crystal; space group; system; method; result
As3 K4 P1 Rb8; Imm2, #44; -; SG4; "mean density of states in a window of roughly ±0.4 eV centred on E_F 0.803 states/eV per atom; Rb2KAs–Rb2KP mixing energy (P63/mmc endmembers as reference) 0.680 meV per atom"
ordered W0.5Mo0.5Ge2; Cmmm, #65; -; DFT (PBEsol); mean density of states in a window of roughly ±0.4 eV centred on E_F 0.258 states/eV per atom
C1 Nb2 Sb1; R-3m, #166; v_Nb⁰ center, supercell of 28 atoms; DFT (PBEsol); mean density of states in a window of roughly ±0.4 eV centred on E_F 0.600 states/eV per atom
intermetallic ScHfZr6; P-6m2, #187; v_Zr⁰ center (site 2 of 2), supercell of 24 atoms; DFT (PBEsol); mean density of states in a window of roughly ±0.4 eV centred on E_F 1.112 states/eV per atom
intermetallic Ti12AgZn3; P4/mmm, #123; Sn_Zn center (site 2 of 2), 1 in every 6 substituted; DFT (PBEsol); mean density of states in a window of roughly ±0.4 eV centred on E_F 1.264 states/eV per atom
C11b Ti2Pd; -; Bi_Ti center, dopant: Bi, 25%; SCAN; mean density of states in a window of roughly ±0.4 eV centred on E_F 0.879 states/eV per atom
Sc3UCo6Ge2; P3m1; -; r2SCAN meta-GGA; "mean density of states in a window of roughly ±0.4 eV centred on E_F 0.971 states/eV per atom; U2Co3Ge–Sc2Co3Ge mixing energy (P63/mmc endmembers as reference) 34.64 meV per atom"
intermetallic Mg10NiRh7Bi2; I4/mmm, #139; short dopant–dopant distance; DFT (PBEsol); "mean density of states in a window of roughly ±0.4 eV centred on E_F 0.524 states/eV per atom; pair association energy (negative favors association) 0.039 eV"
Nb4InGaB2; P-6m2; Cd substituting for In, 1 in 4; r2SCAN meta-GGA; mean density of states in a window of roughly ±0.4 eV centred on E_F 0.328 states/eV per atom
intermetallic TiPd2; I4/mmm, #139; Sn_Pd center, 1 in every 18 substituted; r2SCAN meta-GGA; mean density of states in a window of roughly ±0.4 eV centred on E_F 0.510 states/eV per atom
L12 Pt3Sn; Pm-3m; -; WC; mean density of states in a window of roughly ±0.4 eV centred on E_F 0.346 states/eV per atom
intermetallic Ti2Co; Fd-3m, #227; Nb_Ti center (6-fold site), 1 in every 16 substituted; DFT-LDA; mean density of states in a window of roughly ±0.4 eV centred on E_F 1.289 states/eV per atom